Calculated properties

Task: estimate the PBE0-D3(BJ)/SMD//B3LYP-D4 result for the aqueous cleavage of the Si-O bond of Si(CH3)2-O in the ring Si(CH3)2O(SiH2O) (a cluster model of a low-k organosilicate) by HF with H3O⁺ (1 M pre-complexed etchant, +3 explicit H2O, associative route) (remark: this method missed its lab check).
Answer: ΔG‡(25 °C, largest rise from reactants or any earlier minimum) 42.0 kJ/mol and log10 of the Eyring rate constant per bond (s⁻¹) at 25 °C and 1 M preassociated etchant 5.4